compound & system & functional & remark & initial-state gallium 1s core-electron binding energy minus its mean value in the film without defects [eV] & change in the atom's initial-state Ga 1s binding energy on introducing the defect [eV] \\
\hline
amorphous In-Ga-Zn oxide (In:Ga:Zn = 3:2:1) & Ga atom (bonded to 4 O; 3.72 Å from the defect) at interstitial H (charge -1; as H on metal; nearest metals In at 1.8 Å, In at 2.2 Å, Zn at 2.8 Å, In at 3.2 Å and Ga at 3.4 Å) & r2SCAN & not checked against measurements; a learned potential made the glass; usually not the lowest form at this charge; without the cell's charged background, about 0.2 eV higher per unit of positive charge; with the core hole its sign may differ & -0.14 & 0.03 \\
amorphous In-Ga mixed oxide with a molar In-to-Ga ratio of 1:5 & Ga atom (bonded to 4 O; 3.61 Å from the defect) at an O vacancy (charge 0; the missing O was bonded to 1 In and 2 Ga; nearest metals Ga at 1.3 Å, Ga at 1.8 Å, In at 2.4 Å, Ga at 3.3 Å and Ga at 3.6 Å) & r2SCAN & not checked against measurements; a learned potential made the glass; with the core hole its sign may differ & -0.04 & 0.00 \\
amorphous Ga$_2$O$_3$ (a-Ga$_2$O$_3$) & Ga atom (bonded to 5 O; to 6 O without the defect; 3.62 Å from the defect) at an O vacancy (charge +2; the missing O was bonded to 3 Ga; nearest metals Ga at 1.7 Å, Ga at 2.0 Å, Ga at 2.8 Å, Ga at 3.3 Å and Ga at 3.3 Å) & r2SCAN & not checked against measurements; a learned potential made the glass; includes a lasting rearrangement of the glass; without the cell's charged background, about 0.2 eV higher per unit of positive charge; with the core hole its sign may differ & 0.27 & 0.18 \\
amorphous Ga-Zn mixed oxide with a molar Ga-to-Zn ratio of 1:1 & Ga atom (bonded to 4 O; to 5 O without the defect; 3.05 Å from the defect) at an O vacancy holding one H (charge -1; as H on metal; the missing O was bonded to 1 Ga and 3 Zn; nearest metals Ga at 1.8 Å, Zn at 2.6 Å, Zn at 2.6 Å, Zn at 2.7 Å and Ga at 2.8 Å) & r2SCAN & not checked against measurements; a learned potential made the glass; metals trap two of the electrons; includes a lasting rearrangement of the glass; without the cell's charged background, about 0.2 eV higher per unit of positive charge; with the core hole its sign may differ & 0.04 & 0.19 \\
amorphous multicomponent oxide with In, Ga and Zn cations in a mole ratio of 2:1:1 & Ga atom (with a share of the trapped electrons; neighbours O at 1.91, 1.96 and 2.05 Å; nearest metal Zn at 2.49 Å; 1.65 Å from the defect) at an O vacancy holding one H (charge -1; as H on metal; the missing O was bonded to 1 Ga and 2 Zn; nearest metals Zn at 1.6 Å, Ga at 1.6 Å, Zn at 2.6 Å, Zn at 2.7 Å and Zn at 3.4 Å) & r2SCAN & not checked against measurements; a learned potential made the glass; it may ionize in a larger cell; metals trap two of the electrons, and in HSE06 such forms are almost never as stable as charge +1; without the cell's charged background, about 0.2 eV higher per unit of positive charge; with the core hole its sign may differ & 0.04 & -0.19 \\
amorphous Ga-Zn mixed oxide with a molar Ga-to-Zn ratio of 2:1 & Ga atom (bonded to 4 O; 3.02 Å from the defect) at an O vacancy (charge +2; the missing O was bonded to 3 Ga; nearest metals Ga at 2.1 Å, Ga at 2.1 Å, Ga at 2.6 Å, Ga at 2.8 Å and Zn at 2.9 Å) & r2SCAN & not checked against measurements; a learned potential made the glass; without the cell's charged background, about 0.2 eV higher per unit of positive charge; with the core hole its sign may differ & -0.41 & 0.01 \\
amorphous In-Ga-Zn oxide (In:Ga:Zn = 5:1:3) & Ga atom (bonded to 4 O; 3.75 Å from the defect) at interstitial H (charge -1; as a hydroxyl; nearest metals Zn at 2.6 Å, Zn at 2.6 Å, In at 2.6 Å, In at 2.6 Å and Ga at 2.7 Å) & r2SCAN & not checked against measurements; a learned potential made the glass; metals trap two of the electrons, and in HSE06 such forms are almost never as stable as charge +1; includes a lasting rearrangement of the glass; without the cell's charged background, about 0.2 eV higher per unit of positive charge; with the core hole its sign may differ & 0.31 & 0.10 \\
amorphous InGaZnO4 (cooled at 3 K/ps) & Ga atom (bonded to 5 O; 3.00 Å from the defect) at an O vacancy holding one H (charge -1; as H on metal; the missing O was bonded to 2 Ga and 2 Zn; nearest metals Ga at 1.6 Å, Zn at 1.7 Å, Zn at 2.0 Å, Ga at 2.5 Å and Zn at 3.4 Å) & r2SCAN & not checked against measurements; a learned potential made the glass; it may ionize in a larger cell; metals trap two of the electrons, and in HSE06 such forms are almost never as stable as charge +1; without the cell's charged background, about 0.2 eV higher per unit of positive charge; with the core hole its sign may differ & 0.13 & 0.10 \\
amorphous In-Ga mixed oxide with a molar In-to-Ga ratio of 1:1 & Ga atom (bonded to 5 O; 3.72 Å from the defect) at an O vacancy holding two H (charge +2; as one H on metal and a hydroxyl; the missing O was bonded to 2 In and 2 Ga; nearest metals Ga at 2.0 Å, In at 2.3 Å, Ga at 2.3 Å, In at 3.0 Å and In at 3.3 Å) & r2SCAN & not checked against measurements; a learned potential made the glass; without the cell's charged background, about 0.2 eV higher per unit of positive charge; with the core hole its sign may differ & 0.32 & 0.07 \\
amorphous multicomponent oxide with In, Ga and Zn cations in a mole ratio of 1:4:1 & Ga atom (bonded to 5 O; to 4 O without the defect; 3.55 Å from the defect) at interstitial H (charge -1; as a hydroxyl; nearest metals Ga at 2.4 Å, Ga at 2.5 Å, Ga at 2.6 Å, Ga at 3.0 Å and In at 3.1 Å) & r2SCAN & not checked against measurements; a learned potential made the glass; metals trap two of the electrons, and in HSE06 such forms are almost never as stable as charge +1; without the cell's charged background, about 0.2 eV higher per unit of positive charge; with the core hole its sign may differ & -0.17 & -0.02 \\
amorphous multicomponent oxide with In, Ga and Zn cations in a mole ratio of 2:1:2 & Ga atom (bonded to 4 O; 3.36 Å from the defect) at an O vacancy with one H 2.2 Å away (charge -1; as H on metal; the missing O was bonded to 3 In and 1 Ga; the metals nearest to the vacant site are Ga at 1.6 Å, In at 2.2 Å, In at 2.5 Å, In at 2.5 Å and Ga at 3.4 Å) & r2SCAN & not checked against measurements; a learned potential made the glass; it may ionize in a larger cell; metals trap two of the electrons, and in HSE06 such forms are almost never as stable as charge +1; without the cell's charged background, about 0.2 eV higher per unit of positive charge; with the core hole its sign may differ & -0.41 & -0.27 \\
amorphous multicomponent oxide with In, Ga and Zn cations in a mole ratio of 1:3:6 & Ga atom (bonded to 4 O; 3.65 Å from the defect) at interstitial H (charge -1; as a hydroxyl; nearest metals Zn at 2.5 Å, Ga at 2.5 Å, Zn at 2.5 Å, Ga at 2.7 Å and Zn at 3.0 Å) & r2SCAN & not checked against measurements; a learned potential made the glass; metals trap two of the electrons, and in HSE06 such forms are almost never as stable as charge +1; includes a lasting rearrangement of the glass; without the cell's charged background, about 0.2 eV higher per unit of positive charge; with the core hole its sign may differ & -0.02 & -0.10 \\